We ran HSE06 on a vacancy of Si in Si2N2O (Cmc21) (net spin 1 μB at charge -1 and 0 μB at charge -2, in a metastable form at charge -2) (remark: one charge is never the lowest (negative U); such energies were too low in their lab check) and found that its vertical luminescence energy for conduction-band electron capture, initial defect charge -1 is 2.92 eV, its vertical photoionization energy for electron emission from charge state -2 is 5.11 eV, its classical (Franck-Condon) emission energy for radiative hole capture at charge -2 is 1.49 eV and its vertical optical ionization energy, hole to the valence band, initial charge state -1 is 3.68 eV.

We ran r2SCAN on an In-site vacancy (V_In) in InGaZnO4 (#10) (with its cations ordered, on the In site with 6 O neighbours at a mean 2.19 Å, net spin 2 μB at charge -1 and 1 μB at charge -2) (remark: one charge is never the lowest (negative U); such energies were too low in their lab check) and found that its vertical luminescence energy for conduction-band electron capture, initial defect charge -1 is 0.97 eV and its vertical optical ionization energy, hole to the valence band, initial charge state -1 is 0.82 eV.

When a N-on-O substitution (N_O) in β-Ga2O3 (on the O site with 3 Ga neighbours at a mean 1.91 Å, net spin 1 μB at charge +2 and 0 μB at charge +1, in a metastable form at charge +1) is calculated with r2SCAN (remark: such energies were too low in their lab check), the vertical luminescence energy for conduction-band electron capture, initial defect charge +2 is 0.28 eV.

When an O-site vacancy (V_O) in HfZrO4 (#7) (on the O site with 2 Hf + 1 Zr neighbours at a mean 2.11 Å, net spin 0 μB at charge +2 and 1 μB at charge +1) is calculated with HSE06 (remark: the host also self-traps holes; such energies were too low in their lab check), the classical (Franck-Condon) emission energy for radiative hole capture at charge +1 is 2.59 eV and the vertical optical ionization energy, hole to the valence band, initial charge state +2 is 4.93 eV.

We ran r2SCAN on the complex formed by Li in an interstitial position and a single vacancy (Li_i–V_Si) in diamond cubic Si (#227) (net spin 3 μB at charge 0 and 2 μB at charge -1) (remark: the spin is unsure; such energies were too low in their lab check) and found that its vertical luminescence energy for conduction-band electron capture, initial defect charge 0 is 0.20 eV, its vertical photoionization energy for electron emission from charge state -1 is 0.41 eV, its classical (Franck-Condon) emission energy for radiative hole capture at charge -1 is 0.36 eV and its vertical optical ionization energy, hole to the valence band, initial charge state 0 is 0.58 eV.

We ran HSE06 on a Co-on-Hf substitution (Co_Hf) in monoclinic HfO2 (net spin 4 μB at charge -1 and 3 μB at charge -2) (remark: the host also self-traps holes; such energies were too low in their lab check) and found that its classical (Franck-Condon) emission energy for radiative hole capture at charge -2 is 1.23 eV and its vertical optical ionization energy, hole to the valence band, initial charge state -1 is 3.17 eV.

When a vacancy of Ga in wurtzite GaN (P63mc) (net spin 3 μB at charge 0 and 2 μB at charge -1) is calculated with r2SCAN (remark: the spin is unsure; such energies were too low in their lab check), the vertical luminescence energy for conduction-band electron capture, initial defect charge 0 is 1.01 eV, the vertical photoionization energy for electron emission from charge state -1 is 1.74 eV, the classical (Franck-Condon) emission energy for radiative hole capture at charge -1 is 0.62 eV and the vertical optical ionization energy, hole to the valence band, initial charge state 0 is 1.35 eV.

When a vacancy of O next to interstitial H in bixbyite In2O3 (Ia-3) (net spin 1 μB at charge +2 and 0 μB at charge +1, in a metastable form at charge +1) is calculated with HSE06 (remark: one charge is never the lowest (negative U); the pair isn't bound at some charges; the host also self-traps holes; such energies were too low in their lab check), the classical (Franck-Condon) emission energy for radiative hole capture at charge +1 is 1.88 eV.